DFT results

crystal & symmetry & case & functional & remark & result \\
\hline
HfCo$_3$B$_2$ & P6/mmm, No. 191 & - & DFT (LDA) & doubtful: it includes the strain energy of another functional's geometry & ΔE$_f$ -0.67 eV atom⁻¹ \\
MgGaAlO$_4$ & Imma, No. 74 & +2% biaxial strain in the (001) plane, other dimensions held & PET-OMAD-S (machine-learned potential) & - & strain energy per atom 9.318 meV/atom; direction-averaged in-plane stress σ$_{ip}$ (positive for tension) 7.117 GPa \\
Sr2ZrTiO6 & P4mm & on the lattice of Ba2ZrTiO6 & DFT-PBEsol & - & computed bandgap 2.48 eV \\
SnSSe & P21/m & - & HSEsol & - & computed direct band gap 1.497 eV \\
SrMn$_2$F$_{10}$ & Pc, No. 7 & - & PBE+U & - & atomic volume 16.4 Å3/atom \\
K2TaSbO6 & Fm-3m & at 9 GPa & DFT-PBEsol & - & atomic volume 12.1 Å3/atom \\
ordered HgS$_{0.5}$Se$_{0.5}$ & P4/mmm, No. 123 & - & DFT-PBEsol & - & volumetric mass density 9.797 g/cm³; average nearest-neighbor distance 2.772 Å; a-axis lattice constant 3.920 Å; unit cell dimension c 5.649 Å; avg. NN distance at the Hg site (6 neighbors) 2.790 Å \\
ordered Ta$_{0.5}$Nb$_{0.5}$Ir & P4/mmm, No. 123 & -0.8% biaxial strain in the (001) plane & DFT-PBEsol & - & a-axis lattice constant 2.824 Å; unit cell dimension c 7.751 Å; volumetric mass density 17.68 g/cm³; average nearest-neighbor distance 2.780 Å; distance from tantalum to the closest atom in its first coordination shell 2.776 Å; distance from Ta to its farthest first-shell neighbor 2.824 Å \\